Simulation summary

DFT-PBEsol run on CrVMoN3 [P3m1] (remark: doubtful) finished: magnetic moment = 0.20 μ_B/atom
DFT-PBEsol run on DyLi3 [Fm-3m] finished: magnetic moment = 1.22 μ_B/atom
PBEsol+SOC run on InNi4 [Imma] finished: magnetic moment = 0.17 μ_B/atom
DFT-HSE06 run on CuF4Na2 [P21/c], +1.2% biaxial strain parallel to (010) finished: magnetic moment = 0.14 μ_B/atom
MVS run on FeIr8 [I4/mmm] finished: magnetic moment = 0.17 μ_B/atom
DFT-r2SCAN run on TiWMoCo [Imm2], -0.5% uniaxial strain along [010] finished: magnetic moment = 0.36 μ_B/atom
DFT-HSE06 run on CoLi2O2Se2Sr2 [I4/mmm] finished: magnetic moment = 0.30 μ_B/atom
DFT-PBEsol run on GdMnPb2Ru [I-4m2] finished: magnetic moment = 0.76 μ_B/atom
DFT-PBEsol run on FeIr2Co [Pmmn], -1% biaxial strain in the (001) plane (remark: doubtful) finished: magnetic moment = 0.57 μ_B/atom
DFT-r2SCAN run on Al3CrSi2Zr3 [P-62m] finished: magnetic moment = 0.16 μ_B/atom
DFT-PBEsol run on CrSi4TaTi4 [P3m1] finished: magnetic moment = 0.11 μ_B/atom
DFT-PBEsol run on NaMnPO5 [P-1] finished: magnetic moment = 0.00 μ_B/atom
DFT-PBEsol run on NbMoPt6 [P4/mmm], -1.5% biaxial strain in the (001) plane, other dimensions held finished: magnetic moment = 0.31 μ_B/atom
DFT (LDA) run on Al2MnV [P4/mmm] finished: magnetic moment = 0.48 μ_B/atom
DFT-PBEsol run on Ag2MgMnO4 [P2/m], -1.5% biaxial strain parallel to (001) finished: magnetic moment = 0.38 μ_B/atom
DFT-PBEsol run on Co2Cu2Ni [P-1], ordered P-1 structure with 61% unlike-atom pairs finished: magnetic moment = 0.76 μ_B/atom
HSEsol run on Co2MgTa [Fm-3m] finished: magnetic moment = 0.26 μ_B/atom
N12 run on Ag3Sc3Te8V [R-3m] finished: magnetic moment = 0.10 μ_B/atom
PBE+U run on CrO6Tl3V2 [C2/m] finished: magnetic moment = 0.57 μ_B/atom
DFT-PBEsol run on F6PtRu [P312], in the NiRuF6 lattice finished: magnetic moment = 0.00 μ_B/atom
DFT-HSE06 run on RbPrSe2 [R-3m], at 1.5 GPa finished: magnetic moment = 0.50 μ_B/atom
Hartree-Fock run on MnSnTe4Tl2 [I-42m] finished: magnetic moment = 0.00 μ_B/atom
DFT-r2SCAN run on IrMnO4 [P2/m] (remark: doubtful) finished: magnetic moment = 0.34 μ_B/atom
DFT-r2SCAN run on Co2Mn3Ni2Pt [Fmm2], +1.2% biaxial strain parallel to (001) (remark: doubtful: it relaxed to a cell whose proportions differ from the given one's by over 8%) finished: magnetic moment = 0.00 μ_B/atom